Calculated properties

Calculations on the Co-Pd-Fe compound CoPd₂Fe in Cm, monoclinic with revPBE yield a DOS within ~0.2 eV of E_F of 0.795 states/eV per atom, a mean Fermi velocity ⟨v_F⟩ of 3.179 10⁵ m/s, a near-E_F spin polarization of -67.09 % and a maximum local spin moment of 3.099 μB.

Calculations on PbH₂ (lead hydride) in P4₂/mnm, tetragonal (at a pressure of 16 GPa) with PBE+D3(BJ) yield a DOS within ~0.2 eV of E_F of 0.131 states/eV per atom.

With r2SCAN, we obtain for HfZr2TiN4 in Pmm2 (-2% biaxial strain in the (001) plane) a DOS within ~0.2 eV of E_F of 0.248 states/eV per atom, a strain-induced change in total energy of 17.95 meV/atom and an average of the two in-plane principal stresses (tension taken as positive) of -12.90 GPa.

Calculations on B2 RuNb with WC yield a DOS within ~0.2 eV of E_F of 1.496 states/eV per atom and a mean Fermi velocity ⟨v_F⟩ of 3.263 10⁵ m/s.

Calculations on PtCu2 in P-3m1 with vdW-DF-cx yield a DOS within ~0.2 eV of E_F of 0.344 states/eV per atom.

With PBE, we obtain for the Eu-Ga compound EuGa₄ in I4/mmm, tetragonal (remark: doubtful) a DOS within ~0.2 eV of E_F of 0.395 states/eV per atom and a near-E_F spin polarization of 44.82 %.

With LDA, we obtain for the Sc-Hf-Nb compound ScHf₂Nb in Pmm2, orthorhombic ((001) biaxial strain, ε = -2%) a DOS within ~0.2 eV of E_F of 1.060 states/eV per atom and a mean Fermi velocity ⟨v_F⟩ of 2.730 10⁵ m/s.

Calculations on Zr₂TiPdSi₄ (zirconium titanium palladium silicide) in Pm, monoclinic with PBE yield a DOS within ~0.2 eV of E_F of 0.539 states/eV per atom.

With LDA, we obtain for SnWO₅ (tin tungsten oxide) in Amm2, orthorhombic (with the lattice vectors of TiWO₅) a DOS within ~0.2 eV of E_F of 0.087 states/eV per atom.

Calculations on GeRuSe₄ in Cmmm, orthorhombic with PBE yield a DOS within ~0.2 eV of E_F of 0.836 states/eV per atom.

With PBEsol, we obtain for Mg2Pb in Fm-3m (+3% uniaxial strain along [001]) a DOS within ~0.2 eV of E_F of 0.113 states/eV per atom, a strain-induced change in total energy of 3.494 meV/atom and a σ (uniaxial, tension positive) of 1.484 GPa.

With LDA, we obtain for a sheet of VNbS4 a DOS within ~0.2 eV of E_F of 0.907 states/eV per atom and a maximum local spin moment of 0.000 μB.

With PBE, we obtain for ThCr2Si2-type Pd₂LaAs₂ ((001) biaxial strain, ε = +1%) a DOS within ~0.2 eV of E_F of 0.311 states/eV per atom, a strain-induced change in total energy of 1.294 meV/atom and an average of the two in-plane principal stresses (tension taken as positive) of 0.983 GPa.

Calculations on a sheet of FeCoO4 with PBEsol yield a DOS within ~0.2 eV of E_F of 0.597 states/eV per atom, a near-E_F spin polarization of -90.62 % and a maximum local spin moment of 1.993 μB.

Calculations on WMoN₂ (tungsten molybdenum nitride) in P-6m2, hexagonal with PBE yield a DOS within ~0.2 eV of E_F of 0.568 states/eV per atom and a mean Fermi velocity ⟨v_F⟩ of 6.053 10⁵ m/s.

With revPBE, we obtain for Sr2TiLaO6 in Fm-3m a DOS within ~0.2 eV of E_F of 0.766 states/eV per atom.

With PBEsol, we obtain for Sr2NbTiO6 in P4/mmm (+3% biaxial strain in the (110) plane, other dimensions held) (remark: doubtful: the k-mesh, or the interpolation on it, may be too coarse) a DOS within ~0.2 eV of E_F of 0.209 states/eV per atom.

Calculations on TiNbSi₄ (titanium niobium silicide) in F222, orthorhombic with r2SCAN yield a DOS within ~0.2 eV of E_F of 0.237 states/eV per atom.

With LDA, we obtain for an atomically thin sheet of YCI a DOS within ~0.2 eV of E_F of 0.282 states/eV per atom.

Calculations on rock-salt HfN ((001) biaxial strain, ε = -0.8%) with revPBE yield a DOS within ~0.2 eV of E_F of 0.313 states/eV per atom, a mean Fermi velocity ⟨v_F⟩ of 10.59 10⁵ m/s, a strain-induced change in total energy of 2.914 meV/atom and an average of the two in-plane principal stresses (tension taken as positive) of -5.072 GPa.

Calculations on Mo₂BC in I-4m2, tetragonal ((001) biaxial strain, ε = +1%) with PBEsol yield a DOS within ~0.2 eV of E_F of 0.454 states/eV per atom, a strain-induced change in total energy of 2.804 meV/atom and an average of the two in-plane principal stresses (tension taken as positive) of 4.915 GPa.

Calculations on PdPtSbCd in P3m1 with PBEsol yield a DOS within ~0.2 eV of E_F of 0.455 states/eV per atom and a mean Fermi velocity ⟨v_F⟩ of 7.959 10⁵ m/s.

With RPBE, we obtain for TiPbCSn in P3m1, trigonal a DOS within ~0.2 eV of E_F of 0.718 states/eV per atom, a near-E_F spin polarization of 12.74 % and a maximum local spin moment of 1.118 μB.

With PBEsol, we obtain for the Pd-Ni-Sn compound PdNiSn₂ in P2₁/m, monoclinic a DOS within ~0.2 eV of E_F of 0.312 states/eV per atom.